First-principles data

With rev-vdW-DF2, we obtain for gaseous Ga(C9H19N)(C3HF6O)3 (C9H19N has SMILES CC1(C)CCCC(C)(C)N1, C3HF6O has SMILES [O-]C(C(F)(F)F)C(F)(F)F) (from the crystal with space group P21/c, 4 formula units per primitive cell, hypothetical packing copied from the In analogue) a dipole moment of 9.25 D, a mean Ga-O bond length of 1.841 Å and a mean Ga-N bond length of 2.048 Å.